optB88-vdW predicts that the (010) face of Sr₂LuBiO₆ (space group No. 14) (film thickness 11.9 Å) has an ionization energy of 5.58 eV. r²SCAN+D3(BJ)-ATM predicts that the (112̄0) face of InGa₄PAs₄ (space group No. 160) (film thickness 6.0 Å) has an ionization energy of 5.32 eV. HISS predicts that the (100) face of Ba₂ThS₆ (space group No. 137) (film thickness 5.5 Å) has an ionization energy of 5.47 eV. vdW-DF-cx predicts that a sheet of In₃GaTe₃Se (remark: doubtful) has an ionization energy of 5.49 eV. LAK gives the (112̄0) face of MgBe₂P₂ (space group No. 164) (film thickness 10.9 Å) an ionization energy of 4.96 eV. HSE12s+SOC gives the (100) face of Cs₂ZnSnTe₄ (space group No. 121) (film thickness 18.0 Å) an ionization energy of 5.41 eV. r²SCAN+D3(BJ) predicts that the (010) face of CaBiO₃ (space group No. 14) (film thickness 12.0 Å) has an ionization energy of 5.68 eV. HSEsol predicts that the (010) face of La₂MnNiO₆ (space group No. 14) (film thickness 5.4 Å) has an ionization energy of 6.21 eV. HSE03 gives the (100) face of LiBa₂AlS₄ (space group No. 11) (film thickness 13.7 Å) an ionization energy of 5.72 eV. PBEsol predicts that the (112̄0) face of SrCaNI (space group No. 166) (film thickness 9.6 Å) has an ionization energy of 3.30 eV. PBEsol predicts that the (110) face of chalcopyrite InGaSb₂ (film thickness 13.4 Å) has an ionization energy of 4.51 eV. PBEsol predicts that the (100) surface of Pb5STe4 (space group C2/m) (12.9 Å film) has an ionization energy of 4.95 eV. MGGAC gives the (100) face of AgGaS₂ (space group No. 31) (film thickness 5.8 Å) an ionization energy of 6.24 eV. r²SCAN+rVV10 gives a sheet of WMoS₂Se₂ (remark: doubtful) an ionization energy of 5.43 eV. HISS gives the (110) face of Sr₂ZnPAs (space group No. 36) (film thickness 8.2 Å) an ionization energy of 3.46 eV. r²SCAN+D3(BJ)-ATM predicts that the (110) face of HfMoO₄ (space group No. 141) (film thickness 7.0 Å) has an ionization energy of 4.08 eV.